Computed values

HSE06 on r2SCAN geometries run on amorphous InGaZnO4 of low density (5.53 g/cm³), Ga atom (neighbours O at 1.86, 1.86 and 1.89 Å; nearest metal Zn at 3.18 Å; 1.78 Å from the defect) with the most spin in its sphere at an O vacancy (charge +1; the missing O was bonded to 2 In and 1 Ga; nearest metals Ga at 1.8 Å, In at 2.4 Å, In at 3.0 Å, Zn at 3.1 Å and In at 3.4 Å) (remark: a learned potential made the glass; it may ionize in a larger cell; this form is never the stable one in HSE06) finished: local s spin magnetization inside the PAW sphere = 0.126 electrons, spin-up minus spin-down p occupancy of the atom's PAW sphere = 0.099 electrons, net spin of d character in the atom's projector augmented-wave sphere = 0.011 electrons